Simulation summary

1. added chlorine atom in amorphous Ru37Ta37N26, in one cell, at the highest saddle of the easiest endless path, with nearby atoms Ru 2.23, Ru 2.26, Ta 2.37, Ta 2.40, Ru 2.48, Ta 2.90 Å away, without zero-point energy: RPBE on rescaled r²SCAN geometries (remark: not checked against measurements; a most stable site has a host atom moved to another place, and a lower one may have been missed; an unconverged hop may be higher; for H in metallic glasses such barriers are mostly above the measured ones; a learned potential made the glass) diffusion barrier 3.19 eV
2. ordered Hf0.5Zr0.5O2 (space group Pc, monoclinic), complex of a tantalum substitutional on hafnium and the hydrogen interstitial (Ta_Hf–H_i), μ_tot(q = +1) = 1 μB, μ_tot(q = 0) = 0 μB, q = +1 in a metastable atomic configuration: DD-r²SCAN (remark: one charge is never the lowest (negative U)) (+1/0) CTL above the VBM 3.43 eV, (+1/0) CTL below the CBM 2.90 eV